Calculated properties

Formula; Symmetry; Case; Method; Remark; Surface energy σ [J/m²]; measured
MoPtTi₃; No. 63; (001) slab, film thickness 6.6 Å; PBEsol; -; 2.39; -
NbTi₂Zn; No. 139; (100) slab, film thickness 3.9 Å; PET-MAD-S 1.6 (machine-learned potential); -; 1.89; -
GeTi₂; No. 129; (101) slab, film thickness 9.7 Å; MACE-MPA-0 (machine-learned potential); -; 2.19; -
Na₂RbSe₄Ta; No. 121; (100) slab, film thickness 15.1 Å; PBEsol; -; 0.18; -
C₂HfS₂Sc₃; No. 156; (112̄0) slab, film thickness 6.8 Å; HISS; doubtful: it includes the strain energy of another functional's geometry; 2.06; -
rutile HfO₂; -; (001) slab, film thickness 6.4 Å; r2SCAN; -; 1.85; -
AuCoO₂; No. 166; (112̄0) slab, film thickness 10.0 Å; r2SCAN; -; 1.36; -
hcp Ag; P63/mmc; (10-11) surface, 10.9 Å film; SCC-DFTB (tight binding); -; 1.13; Ag (Fm-3m): mean surface energy = 1.14 J/m² (crystal-vapour)
C₂O₆RbSm; No. 15; (001) slab, film thickness 13.3 Å; r2SCAN; doubtful: it includes the strain energy of another functional's geometry; 0.37; -
AsHLi₂Sr; No. 63; (100) slab, film thickness 4.2 Å; PET-OMat-S (machine-learned potential); -; 0.58; -
Cu₂GeSSe₂; No. 36; (100) slab, film thickness 17.3 Å; PBEsol; -; 0.23; -
Ti2GaSi3; Amm2; (010) surface, 7.1 Å film; PBEsol; -; 2.23; -